Computed values

isolated neutral F–Hf atom pair, energies in the center-of-mass system, classical scattering by the repulsive branch of the lowest state identified by scalar-relativistic CCSD(T) (remark: not checked against measurements) => momentum-transfer cross section (at 100 eV) 2.89 Å², momentum-transfer cross section (at 300 eV) 1.79 Å², momentum-transfer cross section (at 1000 eV) 0.955 Å², momentum-transfer cross section (at 3000 eV) 0.471 Å²
clean Ru(0001) surface, O atom (in C6H5CoO; bonded to C, and to Ru of the surface) of reacted CoCp(CO)2 (split into C6H5CoO (on Ru) and CO (on Ru)), adsorbate coverage of 0.99 per nm² by RPBE ΔSCF on r²SCAN+rVV10 geometries (remark: not checked against measurements; other products may be lower) => core-level O 1s binding-energy shift (relative to O bonded to C in gaseous CoCp(CO)2, after adding the adsorbate-free surface's work function) -3.11 eV
L11 PtCu (space group R-3m), r2SCAN structure by r²SCAN + Boltzmann transport with a constant mean free path (remark: this method missed its lab check; the mean Hall coefficient's sign depends on the scattering that is assumed; the bands' parts of the mean Hall coefficient nearly cancel, so unequal scattering could change even its sign; so anisotropic that a polycrystal's value can lie far from the mean) => ordinary weak-field Hall coefficient at 295 K (negative if electron-like) (field along a) -0.445 ×10⁻¹⁰ m³/C, ordinary weak-field Hall coefficient at 295 K (negative if electron-like) (field along c) 0.628 ×10⁻¹⁰ m³/C, ordinary weak-field Hall coefficient at 295 K (negative if electron-like) (averaged over directions) -0.087 ×10⁻¹⁰ m³/C
4H-carborundum (space group P63mc), Zn substituting for Si (Zn_Si), 4H polytype, charge +1, spin 3/2, on the hexagonal site of Si, about C3v symmetry, nucleus: Si with 4 C at 1.87 to 1.89 Å, 1.87 Å from the atom with the most spin, mean of 3 alike by HSE => net spin on the atom (in its Voronoi cell) 0.007 electrons, net s spin on the atom (in its PAW sphere) -0.002 electrons, net p spin on the atom (in its PAW sphere) -0.002 electrons, net d spin on the atom (in its PAW sphere) 0.009 electrons
freestanding (100)-oriented Hf0.5Zr0.5O2 thin film 5 cation layers thick, cut from the ferroelectric orthorhombic Pca2_1 phase, clean slab, c as the polar axis, Hf layers alternating with Zr layers by r²SCAN+rVV10 (remark: not checked against measurements) => mean bond length of O bound to 2 cations (at the polarization's positive face) 2.02 Å, mean Bader charge of O bound to 2 cations (at the polarization's positive face) -1.27 e, mean bond length of O bound to 3 cations (at the polarization's positive face) 2.09 Å, mean Bader charge of O bound to 3 cations (at the polarization's positive face) -1.31 e, mean bond length of O bound to 4 cations (at the polarization's positive face) 2.24 Å, mean Bader charge of O bound to 4 cations (at the polarization's positive face) -1.34 e
amorphous InGaZnO_x (In/Ga/Zn molar ratio 2/1/1), H atom (neighbours Zn at 1.63 Å (which has 3 O), In at 2.09 Å (5 O); nearest O at 2.24 and 2.50 Å; H at 1.94 Å) with the most spin in its sphere at an O vacancy holding two H (charge +1; as two H on metals; the missing O was bonded to 1 In, 1 Ga and 1 Zn; nearest metals Zn at 1.7 Å, Ga at 2.0 Å, In at 2.3 Å, Ga at 2.8 Å and Zn at 3.6 Å) by r²SCAN (remark: a learned potential made the glass; the structure isn't a minimum in HSE06; this form is never the stable one in HSE06) => net s spin on the atom (in its PAW sphere) 0.164 electrons
the gas-phase dissociative electron attachment e⁻ + FSO3H → SO2F⁻ + OH, parent molecule: fluorosulfonic acid by r²SCAN-D4//ωB97X-D3(BJ) (remark: not checked against measurements) => thermochemical threshold energy at 0 K 0.08 eV
slab model of the tetragonal ZrO2 (001) surface (P42/nmc, free-standing, 6 cation layers), indexed to lattice parameters 3.6, 3.6 and 5.2 Å, both faces N-substituted, each with 1 × (2 N for 3 O) per 26 Å² cell by r²SCAN on r²SCAN+rVV10 geometries (remark: not checked against measurements; it may have no barrier to the lower form; only metastable) => surface energy (mean of both faces, relative to the crystal and free NH3 and H2O at 0 K) 5.32 J/m2, energy relative to the bulk monoclinic (P21/c) phase and free NH3 and H2O at 0 K 1510.9 meV per cation, energy change from the bare film (per 3 O replaced by 2 N, taking up NH3 and giving off H2O, negative if favorable) 6.353 eV, magnitude of the difference between its faces' vacuum levels 0.01 eV
elemental rhodium (space group Fm-3m), F bound to a monovacancy by PBEsol on rescaled r²SCAN geometries (remark: not checked against measurements) => log10 of the vacancies per host atom needed to trap half of the F (100 °C) -51.6, log10 of the vacancies per host atom needed to trap half of the F (400 °C) -29.6, log10 of the vacancies per host atom needed to trap half of the F (800 °C) -19.4
decomposition of surface-bound CH2C(CH2)OH to surface-bound CH2C(CH)OH and hydrogen adatom on Ir(111) by RPBE//rev-vdW-DF2 (remark: not checked against measurements) => reaction energy (each species adsorbed separately) -0.03 eV
isolated neutral Be–Au atom pair, lowest-lying state found, measured from the free-atom dissociation limit by scalar-relativistic LDA (remark: not checked against measurements) => interaction energy (0.15 Å apart) 9141.9 eV, interaction energy (0.2 Å apart) 5055.1 eV, interaction energy (0.25 Å apart) 3106.2 eV, interaction energy (0.3 Å apart) 2044.3 eV, interaction energy (0.35 Å apart) 1395.1 eV, interaction energy (0.4 Å apart) 975.6 eV
CoCp(CO)2 adsorbed on Si-terminated CoSi2(111) precovered with 16.1 Si per nm², slab cell with a surface area of 1.49 nm² by RPBE//rev-vdW-DF2 (remark: the same calculation in rev-vdW-DF2 missed its lab check on clean surfaces) => adsorption energy (negative if bound) 0.39 eV, change in adsorption energy from the clean surface (positive if weaker) 0.34 eV